HSE06 ΔSCF on r²SCAN geometries gives Hf at the In position complexed with Hf at the In position in InGaZnO4 (space group P2/m, No. 10) (Ga and Zn ordered in rows, charge +2, on the In site with 6 O at 2.17 to 2.23 Å, atom: O with 2 Ga at 1.86 to 2.05 Å and 2 Zn at 2.04 Å, 5.0 Å from the defect) (remark: such values missed their lab check) an O 1s XPS chemical shift vs. the equivalent site in the defect-free crystal of 0.95 eV and an O 1s binding energy minus its site-averaged value in the defect-free lattice of 1.01 eV.